Simulation summary

At the PBEsol+SOC level, the Fe3CrSb4(10-10) surface [P-3m1, No. 164] (3.4 Å slab) shows a surface formation energy of 1.2 J/m².
According to r2SCAN+rVV10, neutral argon at an interstitial site in AuLaOS [Cmme, No. 67] (32-atom simulation cell, with respect to the elemental phases) has an E_f of 4.3 eV.